{"formula": "orthorhombic Na2AgBi", "sg": "Cmcm, #63", "xc": "r2SCAN+rVV10", "magnetic moment [μB/atom]": 0.0}
{"formula": "CsPd2As2", "sg": "I4/mmm", "xc": "r²SCAN", "mean atomic volume [Å³ per atom]": 26}